{"formula": "(2×1)-O/W(110) with 1/2 ML of O at 3-fold sites", "case": "tricarbonyl(trimethylenemethane)ruthenium adsorbed on a full inhibitor layer of (dimethylamino)trimethylsilane (bound by SiMe3(NMe2) → SiC3H9* + C2H6N*; 1.2 per nm²), less one molecule per cell,, 1.70 nm² supercell, gas pressure 10 Pa", "xc": "transition-state theory on r2SCAN+rVV10", "remark": "not checked against measurements; with estimated vibrations", "log10 θ_eq of the intact molecule at 250 °C, neglecting reactions": -6.8}